We ran r2SCAN shifted to the HSE06 gap on O2PbS2SrZn2 (P3m1) and found that its refractive index at long wavelengths is 2.30, its electronic permittivity is 5.27, its refractive index at 589 nm is 2.41, its birefringence at long wavelengths is 0.109, its birefringence at 589 nm is 0.128 and its Abbe number is 14. We ran r2SCAN+rVV10 shifted to the HSE06 gap on BaAu2Te2 (I41/amd) and found that its refractive index at 589 nm (across c) is 2.79 and its refractive index at 589 nm (along c) is 3.08. We ran HSE06 on C6H14Cl2FeNO5 (P-1) and found that its theoretical least direct gap is 3.64 eV. We ran r2SCAN on CuFeGe4 (I4/mcm) and found that its electrons per atom (filled shells, Fe 3d) is 7.0, its band centre from the Fermi level (filled shells, Fe 3d) is -2.05 eV, its electrons per atom (filled shells, Cu 3d) is 9.7, its band centre from the Fermi level (filled shells, Cu 3d) is -3.57 eV, its electrons per atom (filled shells, Ge 4s) is 1.5 and its band centre from the Fermi level (filled shells, Ge 4s) is -8.45 eV.